Calculated properties

Q: What does transition-state theory on optB88-vdW//r²SCAN+rVV10 give for the reaction HfCp(NMe2)3 → Hf(C5H5)(NMe2)2* + NMe2* (HfCp(NMe2)3 = (cyclopentadienyl)tris(dimethylamido)hafnium) at a full inhibitor layer of ethanol (bound by EtOH → C2H5O* + ½ H2; 6.7 per nm²), less one molecule per cell, on clean (110) surface of tungsten (supercell area 1.48 nm², p<sub>gas</sub> = 10 Pa) (remark: not checked against measurements; a higher saddle may lie on the way; a product has no bond to the surface, and might desorb; an unconfirmed saddle; its electronic state is in doubt; the product can fall back, so it assumes a further step that takes 1 s; the reference layer relaxed to a lower form; with estimated vibrations)?
A: The log10 of the net rate per site in s⁻¹ at 150 °C, ignoring competing reactions is -37.7, the log10 of the net rate per site in s⁻¹ at 250 °C, ignoring competing reactions is -32.0 and the log10 of the net rate per site in s⁻¹ at 350 °C, ignoring competing reactions is -29.5.

Task: estimate the transition-state theory on r²SCAN+rVV10 result for the reaction O-H* + MoO2Br2 → O-MoO2Br* + HBr at a full inhibitor layer of bis(dimethylamino)dimethylsilane (bound by SiMe2(NMe2)2 + H* → SiC4H12N* + C2H7N; 2.1 per nm²), less one molecule per cell, on amorphous SiO2 with 4.1 OH per nm² (1.45 nm² cell, gas at 10 Pa) (remark: not checked against measurements; a higher saddle may lie on the way; an unconfirmed saddle; one patch of a glass that a learned potential made; the reference layer relaxed to a lower form; the slab has a lower form; with estimated vibrations).
Answer: log10 of the net rate per site in s⁻¹ at 250 °C, ignoring competing reactions -0.2, log10 of the net rate per site in s⁻¹ at 400 °C, ignoring competing reactions -0.4 and log10 of the net rate per site in s⁻¹ at 550 °C, ignoring competing reactions -0.5

Task: estimate the transition-state theory on r²SCAN+rVV10 result for the reaction RuCpEt(CO)2 → Ru(C5H5)(CO)2* + Et* (RuCpEt(CO)2 = dicarbonyl(cyclopentadienyl)(ethyl)ruthenium) on native oxide of tungsten, modeled as amorphous WO<sub>3</sub> with 4.1 OH per nm² (supercell area 1.46 nm², p<sub>gas</sub> = 10 Pa) (remark: this method missed its lab check on sticking probabilities; from a constrained structure, not a true saddle; one patch of a glass that a learned potential made; the product can fall back, so it assumes a further step that takes 1 s; with estimated vibrations).
Answer: log10 of the net rate per site in s⁻¹ at 150 °C, ignoring competing reactions -12.8, log10 of the net rate per site in s⁻¹ at 250 °C, ignoring competing reactions -13.1, log10 of the net rate per site in s⁻¹ at 350 °C, ignoring competing reactions -13.2 and log10 of the net rate per site in s⁻¹ at 450 °C, ignoring competing reactions -13.3

Task: estimate the transition-state theory on r²SCAN+rVV10 result for the reaction MoOCl4* + H2 → MoHCl4(OH)* on amorphous Al2O3 with 7.2 OH per nm², carrying the product of MoCl5 → MoCl4* + Cl* (with one of the surface's O pulled off it and onto the Mo in the product's settled form, so that the unit has no bond to the surface) (supercell area 1.11 nm², p<sub>gas</sub> = 10 Pa) (remark: not checked against measurements; one patch of a glass that a learned potential made; the precursor's own reaction is doubtful; the product can fall back, so it assumes a further step that takes 1 s; the slab has a lower form; with estimated vibrations).
Answer: log10 of the net rate per site in s⁻¹ at 150 °C, ignoring competing reactions -23.1, log10 of the net rate per site in s⁻¹ at 250 °C, ignoring competing reactions -20.9, log10 of the net rate per site in s⁻¹ at 350 °C, ignoring competing reactions -19.4 and log10 of the net rate per site in s⁻¹ at 450 °C, ignoring competing reactions -18.3

Q: What does transition-state theory on rev-vdW-DF2//r²SCAN+rVV10 give for the reaction N-H* + Hf(NMe2)4 → N-Hf(NMe2)3* + HNMe2 (Hf(NMe2)4 = tetrakis(dimethylamido)hafnium) at a full inhibitor layer of pivalic acid (bound by tBuCOOH + NH2* → C5H9O2* + NH3; 3.4 per nm²) on a-Si<sub>3</sub>N<sub>4</sub> surface bearing 4.3 NH<sub>2</sub> groups and 4.3 NH groups per nm² (supercell area 1.16 nm², p<sub>gas</sub> = 10 Pa) (remark: not checked against measurements; from a constrained structure, not a true saddle; its edge-sharing tetrahedra may be unusually reactive; one patch of a glass that a learned potential made; the final products' energy is unknown; the slab has a lower form; with estimated vibrations)?
A: The log10 of the net rate per site in s⁻¹ at 150 °C, ignoring competing reactions is -115.9, the log10 of the net rate per site in s⁻¹ at 250 °C, ignoring competing reactions is -95.0 and the log10 of the net rate per site in s⁻¹ at 350 °C, ignoring competing reactions is -80.8.

Task: estimate the transition-state theory on HSE06-D3(BJ)//r²SCAN+rVV10 result for the reaction C6H11O* + H* → C6H12O at a full inhibitor layer of 3-hexyne (bound by hexyne + H* → C6H11*; 3.0 per nm²) on hydroxylated m-ZrO<sub>2</sub>(-111) with 4.5 bridging OH/nm² (1.33 nm² surface unit cell) (remark: r2SCAN+rVV10 missed its lab check on layers' densities and losses; the loss may only thin the layer).
Answer: log10 of the net rate per site in s⁻¹ at 150 °C, ignoring competing reactions -7.6, log10 of the net rate per site in s⁻¹ at 250 °C, ignoring competing reactions -2.5, log10 of the net rate per site in s⁻¹ at 350 °C, ignoring competing reactions 1.0 and log10 of the net rate per site in s⁻¹ at 450 °C, ignoring competing reactions 3.4

Q: What does transition-state theory on r²SCAN+rVV10 give for the reaction TiI4 → TiI3* + I* on clean (0001) surface of ruthenium (supercell area 1.01 nm², p<sub>gas</sub> = 10 Pa) (remark: this method missed its lab check on sticking probabilities; a lower path may exist; other bonds change too)?
A: The log10 of the net rate per site in s⁻¹ at 150 °C, ignoring competing reactions is 4.0, the log10 of the net rate per site in s⁻¹ at 250 °C, ignoring competing reactions is 4.0, the log10 of the net rate per site in s⁻¹ at 350 °C, ignoring competing reactions is 4.0 and the log10 of the net rate per site in s⁻¹ at 450 °C, ignoring competing reactions is 3.9.

Q: What does transition-state theory on rev-vdW-DF2//r²SCAN+rVV10 give for the reaction O-H* + SiMe3(NMe2) → O-SiMe3* + HNMe2 (SiMe3(NMe2) = (dimethylamino)trimethylsilane) on H/O/TiN(111) with a full O layer on the next-layer N sites and an H:O ratio of 1:3, H sitting on O (supercell area 0.93 nm², p<sub>gas</sub> = 10 Pa) (remark: this method missed its lab check on sticking probabilities; a higher saddle may lie on the way)?
A: The log10 of the net rate per site in s⁻¹ at 150 °C, ignoring competing reactions is -10.3, the log10 of the net rate per site in s⁻¹ at 250 °C, ignoring competing reactions is -9.1, the log10 of the net rate per site in s⁻¹ at 350 °C, ignoring competing reactions is -8.3 and the log10 of the net rate per site in s⁻¹ at 450 °C, ignoring competing reactions is -7.8.

Q: What does transition-state theory on rev-vdW-DF2//r²SCAN+rVV10 give for the reaction [C11H19O2]* + HfCl4 → Cl* + [C11H19O2]HfCl3* at a full inhibitor layer of 2,2,6,6-tetramethyl-3,5-heptanedione (enol) (bound by Hthd + OH* → C11H19O2* + H2O; 1.7 per nm²) on a-HfO<sub>2</sub> with a surface OH coverage of 6.7 per nm² (supercell area 1.19 nm², p<sub>gas</sub> = 10 Pa) (remark: not checked against measurements; an unconfirmed saddle; in the adsorbed product the ligand only bridges to the surface; one patch of a glass that a learned potential made; the product can fall back, so it assumes a further step that takes 1 s; with estimated vibrations)?
A: The log10 of the net rate per site in s⁻¹ at 150 °C, ignoring competing reactions is -6.8, the log10 of the net rate per site in s⁻¹ at 250 °C, ignoring competing reactions is -8.1 and the log10 of the net rate per site in s⁻¹ at 350 °C, ignoring competing reactions is -8.9.

Task: estimate the transition-state theory on optB88-vdW//r²SCAN+rVV10 result for the reaction [C4H9S]* + AlMe2(OiPr) → Me* + [C4H9S]AlMe(OiPr) (AlMe2(OiPr) = isopropoxodimethylaluminium) at a full inhibitor layer of butanethiol (bound by BuSH → C4H9S* + ½ H2; 6.1 per nm²) on clean (111) surface of copper (supercell area 1.48 nm², p<sub>gas</sub> = 10 Pa) (remark: not checked against measurements; from a constrained structure, not a true saddle; the final products' energy is unknown; with estimated vibrations).
Answer: log10 of the net rate per site in s⁻¹ at 150 °C, ignoring competing reactions -40.3, log10 of the net rate per site in s⁻¹ at 250 °C, ignoring competing reactions -32.9 and log10 of the net rate per site in s⁻¹ at 350 °C, ignoring competing reactions -27.9

Q: What does transition-state theory on r²SCAN+rVV10 give for the reaction Mo(CO)6 → Mo(CO)6* (between the inhibitors) at a full inhibitor layer of (dimethylamino)trimethylsilane (bound by SiMe3(NMe2) → SiC5H14N* + ½ H2; 2.0 per nm²) on bare Mo(110) (1.54 nm² cell, gas at 10 Pa) (remark: not checked against measurements; from a constrained structure, not a true saddle; its electronic state is in doubt; other bonds change too; the inhibitors move aside, over an unknown barrier; the top may be a constrained point on the way into the layer; with estimated vibrations)?
A: The log10 of the net rate per site in s⁻¹ at 150 °C, ignoring competing reactions is -4.9, the log10 of the net rate per site in s⁻¹ at 250 °C, ignoring competing reactions is -4.3 and the log10 of the net rate per site in s⁻¹ at 350 °C, ignoring competing reactions is -3.9.

Q: What does transition-state theory on optB88-vdW//r²SCAN+rVV10 give for the reaction SiMe2(NMe2)2 → SiMe2(NMe2)* + NMe2* (SiMe2(NMe2)2 = bis(dimethylamino)dimethylsilane) on a-TiO<sub>2</sub> with a surface OH coverage of 4.1 per nm² (supercell area 1.46 nm², p<sub>gas</sub> = 10 Pa) (remark: r2SCAN+rVV10 missed its lab check on sticking probabilities; a lower path may exist; one patch of a glass that a learned potential made; the product can fall back, so it assumes a further step that takes 1 s; with estimated vibrations)?
A: The log10 of the net rate per site in s⁻¹ at 150 °C, ignoring competing reactions is -2.9, the log10 of the net rate per site in s⁻¹ at 250 °C, ignoring competing reactions is -4.5, the log10 of the net rate per site in s⁻¹ at 350 °C, ignoring competing reactions is -6.7 and the log10 of the net rate per site in s⁻¹ at 450 °C, ignoring competing reactions is -8.3.

Task: estimate the transition-state theory on r²SCAN+rVV10 result for the reaction hexyne → C6H9* + H* (by C-H scission; hexyne = 3-hexyne) on clean (111) surface of platinum (supercell area 1.07 nm², p<sub>gas</sub> = 10 Pa) (remark: this method missed its lab check on sticking probabilities; assumes that the H is carried off; its electronic state is in doubt).
Answer: log10 of the net rate per site in s⁻¹ at 150 °C, ignoring competing reactions 4.0, log10 of the net rate per site in s⁻¹ at 250 °C, ignoring competing reactions 4.4, log10 of the net rate per site in s⁻¹ at 350 °C, ignoring competing reactions 4.4 and log10 of the net rate per site in s⁻¹ at 450 °C, ignoring competing reactions 4.3

Q: What does transition-state theory on rev-vdW-DF2//r²SCAN+rVV10 give for the reaction O-H* + Ru(dmbd)(CO)3 → O-Ru(CO)3(dmbd·H)* (Ru(dmbd)(CO)3 = tricarbonyl(2,3-dimethylbutadiene)ruthenium) on a-Ta<sub>2</sub>O<sub>5</sub> with a surface OH coverage of 4.7 per nm² (supercell area 1.27 nm², p<sub>gas</sub> = 10 Pa) (remark: this method missed its lab check on sticking probabilities; a lower path may exist; one patch of a glass that a learned potential made; the product can fall back, so it assumes a further step that takes 1 s; the slab has a lower form)?
A: The log10 of the net rate per site in s⁻¹ at 150 °C, ignoring competing reactions is -4.8, the log10 of the net rate per site in s⁻¹ at 250 °C, ignoring competing reactions is -6.8, the log10 of the net rate per site in s⁻¹ at 350 °C, ignoring competing reactions is -8.1 and the log10 of the net rate per site in s⁻¹ at 450 °C, ignoring competing reactions is -9.1.